Calculated properties

| Crystal | System | Method | Remark | Isotropic hyperfine constant A$_{iso}$ of ¹¹⁵In [MHz] | A$_{min}$(¹¹⁵In) (hyperfine principal value of smallest magnitude) [MHz] | ¹¹⁵In hyperfine interaction along the principal axis of second-strongest coupling [MHz] | ¹¹⁵In A-tensor principal value (largest by absolute value) [MHz] |
|---|---|---|---|---|---|---|---|
| amorphous InGaZnO$_{4}$ with a low mass density of 5.24 g cm⁻³ | In atom (neighbours O at 2.05, 2.09 and 2.14 Å; nearest metal Zn at 3.03 Å; 3.3 Å from the defect) with the most spin in its sphere at an O vacancy holding one H (charge 0; as H on metal; the missing O was bonded to 2 In and 2 Zn; nearest metals Zn at 1.8 Å, Zn at 2.0 Å, Ga at 3.3 Å, In at 3.3 Å and In at 3.4 Å) | LAK on r²SCAN geometries | not checked against measurements; a learned potential made the glass; it may ionize in a larger cell; the isotropic part lacks core polarization; this form is never the stable one in HSE06 | 5440 | 5359 | 5366 | 5594 |